Simulation summary

With harmonic transition-state theory on optB88-vdW//rev-vdW-DF2, we obtain for *SiHBr₂ → *SiHBr + *Br on NbSi₂(101̄2) (Si-terminated) (remark: the same calculation in rev-vdW-DF2 missed its lab check on barriers; no saddle, as the path falls straight to the products) a log10 of the forward rate constant in s⁻¹ at 200 °C of 12.3, a log10 of the forward rate constant in s⁻¹ at 300 °C of 12.3, a log10 of the forward rate constant in s⁻¹ at 400 °C of 12.4 and a log10 of the reverse rate coefficient in s⁻¹ per surface site at 300 °C, for unit coverages of the reacting species of 6.0.
With optB88-vdW on rev-vdW-DF2 geometries, we obtain for an ordered monolayer of the phosphonic acid C6H7O3P (R-PO(OH)2 → RPO3H* + ½ H2, R = phenyl) on pristine (110) facet of W (coverage 4.04 molecules nm⁻², 2 per surface cell) (remark: this kind of calculation missed its lab check; such changes were mostly too negative; noisy by about 0.05 eV) a change in work function after coating (Δφ) of -2.97 eV.
With r2SCAN, we obtain for rhombohedral ZrTi₂Ni₉ [R3̄m] (structure optimized with r2SCAN) a Fermi velocity averaged over the Fermi surface of 3.80 ×10⁵ m/s.
Calculations on the gas-phase reaction GeMe4 + H2S → GeMe3(SH) + CH4 with transition-state theory on r2SCAN-D4//PBE0-D3(BJ) (remark: not checked against measurements; the barrier from the reactants' complex may be much higher) yield a log10 of the rate per molecule in s⁻¹ at a co-reactant partial pressure of 100 Pa and 200 °C of -17.4, a log10 of the rate per molecule in s⁻¹ at a co-reactant partial pressure of 100 Pa and 300 °C of -13.7 and a log10 of the rate per molecule in s⁻¹ at a co-reactant partial pressure of 100 Pa and 400 °C of -11.1.
With r2SCAN-D4//ωB97X-D3(BJ), we obtain for the gas-phase dissociative electron attachment e⁻ + 1-C6H12 → CH2CHCH2CH2 + C2H5⁻ (parent molecule: 1-hexene) (remark: not checked against measurements) a thermochemical reaction threshold ΔE(0 K) of 3.76 eV.
Calculations on regular gallium-oxygen bond near the interface of amorphous HfO₂ on amorphous InGa₃Zn₂O₈ (2.2 Å into the amorphous InGa3Zn2O8 from interface 1, total charge 0, reaction: Ga-O + HF → Ga-F + H-O) with RPBE (remark: one path at one site in one model; the bonds that change differ from those named; an end point may not be fully relaxed; the path dips below its start; not checked against measurements) yield an EIS relative to neutral site + HF(g) of 0.61 eV.
Calculations on interstitial Mg in ZnInGaO4 [R3m] (with the pure elements as reservoirs) with HSE06 (remark: a lower state may be missing; not checked against measurements) yield a formation energy with the Fermi level at midgap of -2.70 eV, a preferred defect charge q with the electron chemical potential at mid-gap of 2 e and an E_form at the VBM (q = +2) of -5.74 eV.
Calculations on the etch step (*Si)3SiH + HF(g) + H2O(g) → (*Si)2SiHF + *SiH + H2O(g) (HF breaking the Si-Si back bond, with H2O as the proton's relay) on Si(111), with one H on each top Si atom (1.15 nm² cell) with ωB97M-V//r2SCAN+rVV10 with a CCSD(T) cluster correction (remark: not checked against measurements) yield a ΔEco-ads of the two molecules prior to reaction (negative means binding) of -0.57 eV, a reaction energy from the separated reactants to the separated products of -0.20 eV, a reaction energy from the separated reactants to the adsorbed products, before desorption of -0.39 eV and a desorption energy (E_des) of the gas-phase product of 0.19 eV.